Computed values

We ran DFT (PBEsol) on Y₂PbTiO₆ [R32, rhombohedral] and found that its average electron effective mass is 2.35 m_0.
When TlGaBi₂ [P4/mmm, tetragonal] ((001) in-plane biaxial strain of +1%) is calculated with DFT (PBEsol) (remark: doubtful), the density of electronic states g(E) within roughly 0.2 eV on either side of the Fermi level is 0.437 states/eV per atom, the mean Fermi speed is 6.359 10⁵ m/s and the total energy per atom referenced to zero strain is 0.754 meV per atom.
We ran DFT (PBE) on Ga2AlAs3 [P3m1] and found that its volume per atom is 23.8 Å^3/atom.
When Ta2Nb3N5 [C2/m] (at 16 GPa) is calculated with r2SCAN+SOC, the density of electronic states g(E) within roughly 0.2 eV on either side of the Fermi level is 0.329 states/eV per atom.
We ran DFT (PBE) on Ni2Co3Al5 [P-6m2] and found that its volume per atom is 13.3 Å^3/atom.
We ran DFT (PBE) on L12 Ni3Fe [Pm-3m] and found that its C12 is 155.4 GPa, its C44 is 132.9 GPa and its maximum local spin moment is 2.899 Bohr magnetons. In the lab, Ni3Fe (Pm-3m) shows a C12 of 148 GPa (298 K), a C44 of 124 GPa (298 K) and an ordered moment of 2.99 μB (Cu3Au type, for Fe, ordered state).
We ran DFT (PBE) on ScIn3N4 [Pm-3m] (+2.4% uniaxial strain along [111], other dimensions held) and found that its total energy per atom referenced to zero strain is 7.056 meV per atom and its uniaxial stress (tension positive) is 7.619 GPa.
We ran DFT (PBE) on ordered In₀.₅Ga₀.₅P₀.₅As₀.₅ [Pmn2₁, orthorhombic] (remark: doubtful: the gap is so narrow that the bands may be inverted) and found that its average electron effective mass is 0.02 m_0.
We ran MACE-MPA-0 (machine-learned potential) on Co2IrAg [Pmm2] and found that its enthalpy of formation is 0.36 eV/atom.
We ran DFT (r2SCAN) on Ru₂NbVN₄ [Cm, monoclinic] ((001) in-plane biaxial strain of -1.2%) and found that its volume per atom is 9.8 Å^3/atom.
We ran DFT (PBEsol) on ordered In₀.₅GaAl₀.₅O₃ [R3, rhombohedral] (uniaxially strained by -3% along [11̄00]) (remark: doubtful) and found that its reciprocal of the direction-averaged inverse hole effective mass is 1.364 m_0.
When WPCl [P6̄m2, hexagonal] (under 1 GPa pressure) is calculated with r2SCAN+rVV10, the density of electronic states g(E) within roughly 0.2 eV on either side of the Fermi level is 0.597 states/eV per atom.